Formula & Space group & Case & Theory & Remark & Formation energy per atom [eV/atom] & observed \\
\hline
Cr$_{3}$Re & P4/mmm, tetragonal & - & r2SCAN & doubtful: the reference from which the result counts may be unsound & 0.21 & - \\
BiPb$_{2}$TaO$_{6}$ & C2/m, monoclinic & - & r2SCAN & - & -1.92 & - \\
PbHfTa2Se8 & Cm & - & AM05 & doubtful: it includes the strain energy of another functional's geometry & -0.60 & - \\
ordered In$_{1.5}$Al$_{1.5}$N$_{2}$Sb & P3m1, trigonal & - & PET-OMat-S (machine-learned potential) & doubtful: it includes the strain energy of another functional's geometry & -0.50 & - \\
Cs$_{2}$SeBr$_{6}$ & Fm-3m, cubic & - & PET-OMAD-S (machine-learned potential) & - & -1.12 & - \\
Ga$_{4}$AlP$_{2}$Bi$_{3}$ & R3m, rhombohedral & - & PET-OMat-S (machine-learned potential) & - & -0.03 & - \\
TaN & I41md & - & optB88-vdW & doubtful: it includes the strain energy of another functional's geometry & -1.31 & TaN (phase not stated): formation enthalpy = -243.3 kJ/mol (298 K) \\
Fe$_{3}$Co$_{2}$Pd & P4/mmm, tetragonal & - & revTPSS & - & -0.05 & - \\
PdZnAl6 & Pmmm & - & PBE & - & -0.20 & - \\
NiAs-type NiS & - & - & PBEsol & - & -0.38 & formation enthalpy = -0.481 eV/atom (NiAs type, 298 K) \\
Li$_{2}$NbSe$_{2}$ & Fmm2, orthorhombic & - & MS2 & doubtful: it includes the strain energy of another functional's geometry & -0.68 & - \\
Y$_{2}$Mn$_{2}$N$_{3}$Cl$_{3}$ & P-6m2, hexagonal & - & PET-OMat-S (machine-learned potential) & - & -1.00 & - \\
Cd$_{2}$CuGeO$_{4}$ & Cm, monoclinic & - & SevenNet-0 (machine-learned potential) & - & -0.92 & - \\
Na$_{2}$Co$_{2}$C$_{2}$O$_{7}$ & Cc, monoclinic & - & PBE+U & - & -1.77 & - \\
PtTa$_{2}$S$_{4}$Se$_{2}$ & - & 2D form & PBE & doubtful: it includes the strain energy of another functional's geometry & -0.80 & - \\
ordered Mg$_{0.75}$Cd$_{0.25}$O & P2/m, monoclinic & - & SevenNet-0 (machine-learned potential) & - & -2.24 & - \\